Simulation summary

Task: estimate the r2SCAN result for a Zn atom (bonded to 5 O; 3.92 Å from the defect) at an O vacancy holding one H (charge -1; as H on metal; the missing O was bonded to 1 In and 3 Zn; nearest metals In at 1.4 Å, Zn at 2.2 Å, Zn at 2.4 Å, Zn at 3.0 Å and In at 3.2 Å) in amorphous InGaZnO4 (remark: not checked against measurements; a learned potential made the glass; metals trap two of the electrons, and in HSE06 such forms are almost never as stable as charge +1; includes a lasting rearrangement of the glass; without the cell's charged background, about 0.2 eV higher per unit of positive charge; with the core hole its sign may differ).
Answer: initial-state contribution to the Zn 1s binding energy shift from the average over Zn atoms in the defect-free film -0.04 eV and initial-state chemical shift of the Zn 1s XPS binding energy from the same atom's defect-free value 0.12 eV